Simulation summary

At the DFT (PBEsol) level, GeO3Zn2 (space group Cm) shows a hole effective mass mh* harmonically averaged over directions of 1.615 m_0.
At the DFT (PBEsol) level, O5TaV (space group P21/m) (biaxially strained by +1.2% in the (001) plane) shows a hole effective mass mh* harmonically averaged over directions of 2.356 m_0, a strain energy per atom of 2.279 meV atom⁻¹ and a mean biaxial stress (tension positive) of 2.488 GPa.
According to DFT (PBEsol), K4PbI6 (space group Pbam) (remark: doubtful) has a hole effective mass mh* harmonically averaged over directions of 2.886 m_0.
According to DFT (PBEsol), GaAl7N8 (space group P3m1) (on the lattice of InAl7N8) has a hole effective mass mh* harmonically averaged over directions of 0.765 m_0.
At the PBE+D3(BJ) level, orthorhombic antimony triselenide (space group Pnma) (biaxially strained by +2% in the (100) plane) shows a hole effective mass mh* harmonically averaged over directions of 0.470 m_0, a strain energy per atom of 5.043 meV atom⁻¹ and a mean biaxial stress (tension positive) of 1.518 GPa.
According to mBJ, GaMgO4Sc (space group R3m) has a hole effective mass mh* harmonically averaged over directions of 1.676 m_0.
According to r2SCAN meta-GGA, S5Se3Sn4 (space group R3m) (-1.5% [1-100] uniaxial strain) has a hole effective mass mh* harmonically averaged over directions of 0.671 m_0, a strain energy per atom of 1.360 meV atom⁻¹ and a σ (uniaxial, tension positive) of -1.120 GPa.
According to DFT (PBE), O8Ti3Zr (space group C222) (+1% [001] uniaxial strain) (remark: doubtful) has a hole effective mass mh* harmonically averaged over directions of 2.575 m_0.
According to GLLB-SC, Ba2S3 (space group I41md) (+1.5% [001] uniaxial strain) has a hole effective mass mh* harmonically averaged over directions of 1.392 m_0.
According to DFT (PBE), GeSi2N4 (space group Pm) (+1.5% biaxial strain in the (100) plane, other dimensions held) has a hole effective mass mh* harmonically averaged over directions of 1.180 m_0, a strain energy per atom of 7.734 meV atom⁻¹ and a mean biaxial stress (tension positive) of 7.191 GPa.
According to DFT (PBEsol), Al3AsP2 (space group Imm2) has a hole effective mass mh* harmonically averaged over directions of 0.308 m_0, a Voigt–Reuss–Hill shear modulus of 43.59 GPa, a polycrystalline Young's modulus (Hill) of 111.0 GPa, a Poisson's ratio (Voigt–Reuss–Hill average) of 0.274 and a Vickers hardness (empirical model) of 6.582 GPa.
At the DFT-LDA level, AlGaO3 (space group Pmn21) (biaxially strained by +0.5% in the (001) plane) (remark: doubtful) shows a hole effective mass mh* harmonically averaged over directions of 2.431 m_0.
According to DFT-LDA, an ultrathin sheet of S8Sn3Zr has a hole effective mass mh* harmonically averaged over directions of 0.354 m_0.
At the PBEsol+D3(BJ) level, CdO8S2Sr (space group Amm2) (same cell size and shape as CaCdS2O8) (remark: doubtful) shows a hole effective mass mh* harmonically averaged over directions of 2.748 m_0.
At the DFT (PBE) level, O3TlY (space group R32) shows a hole effective mass mh* harmonically averaged over directions of 2.048 m_0, a Voigt–Reuss–Hill shear modulus of 38.17 GPa, a polycrystalline Young's modulus (Hill) of 103.8 GPa, an elastic tensor component C11 of 200.2 GPa and an elastic tensor component C12 of 113.6 GPa.
According to DFT (PBE), InN8Sc7 (space group C2/m) (+2.25% [010] uniaxial strain) has a hole effective mass mh* harmonically averaged over directions of 0.393 m_0, a strain energy per atom of 4.984 meV atom⁻¹ and a σ (uniaxial, tension positive) of 5.987 GPa.
At the DFT (PBEsol) level, Cd2S6SeTeZn6 (space group Pm) (biaxially strained by +2% in the (100) plane) shows a hole effective mass mh* harmonically averaged over directions of 0.291 m_0, a strain energy per atom of 5.922 meV atom⁻¹ and a mean biaxial stress (tension positive) of 2.268 GPa.
At the LDA (VWN) level, BN (space group Fmm2) (+1.2% uniaxial strain along [100]) shows a hole effective mass mh* harmonically averaged over directions of 0.908 m_0.
According to PBE+D3(BJ), HfPtS4 (space group P2/m) has a hole effective mass mh* harmonically averaged over directions of 0.570 m_0.
At the DFT-LDA level, Cs2Pb2Cl3Br3 (space group Cm) (+1.6% biaxial strain in the (100) plane, other dimensions held) shows a hole effective mass mh* harmonically averaged over directions of 0.212 m_0, a strain energy per atom of 2.563 meV atom⁻¹ and a mean biaxial stress (tension positive) of 0.763 GPa.
At the DFT (PBE) level, GeBi3SbSe7 (space group P3m1) (remark: doubtful: the gap is so narrow that the bands may be inverted) shows a hole effective mass mh* harmonically averaged over directions of 0.152 m_0.
At the DFT (PBEsol) level, tetragonal zirconium oxysulfide (+1% [110] uniaxial strain) shows a hole effective mass mh* harmonically averaged over directions of 0.454 m_0, a strain energy per atom of 1.008 meV atom⁻¹ and a σ (uniaxial, tension positive) of 2.563 GPa.
At the DFT-LDA level, CdMgSe2 (space group Cm) shows a hole effective mass mh* harmonically averaged over directions of 0.309 m_0.
At the DFT (PBEsol) level, LiO6Pb2Re (space group Fm-3m) shows a hole effective mass mh* harmonically averaged over directions of 0.449 m_0.
At the GFN1-xTB (tight binding) level, SSe6TeW4 (space group Cm) (biaxially strained by -2.25% in the (100) plane) shows a hole effective mass mh* harmonically averaged over directions of 0.802 m_0, a strain energy per atom of 12.05 meV atom⁻¹ and a mean biaxial stress (tension positive) of -4.825 GPa.
According to DFT (PBE), Ba2SrZr2SnO9 (space group P3m1) (-1% biaxial strain in the (0001) plane) (remark: doubtful) has a hole effective mass mh* harmonically averaged over directions of 1.184 m_0.
According to DFT (PBE), Ag3K2Na3Se4 (space group Cm) (biaxially strained by -1% in the (001) plane) (remark: doubtful) has a hole effective mass mh* harmonically averaged over directions of 0.863 m_0.
According to DFT (PBEsol), titanium dioxide (space group P6422) (remark: doubtful) has a hole effective mass mh* harmonically averaged over directions of 1.648 m_0. As measured, TiO2 (anatase, I41/amd) has a hole mass of 0.8 m_e.
According to DFT (PBE), rutile zinc fluoride (remark: doubtful) has a hole effective mass mh* harmonically averaged over directions of 3.348 m_0.
According to DFT-LDA, vanadium(V) oxide (space group C2/c) (same cell size and shape as Nb2O5) has a hole effective mass mh* harmonically averaged over directions of 2.188 m_0.
At the mBJ level, chalcopyrite magnesium silicon phosphide (+3% (001) biaxial strain, out-of-plane dimension fixed) shows a hole effective mass mh* harmonically averaged over directions of 0.419 m_0.
At the r2SCAN meta-GGA level, AgBr2Na (space group P3m1) (same cell size and shape as NaAgCl2) shows a hole effective mass mh* harmonically averaged over directions of 0.990 m_0.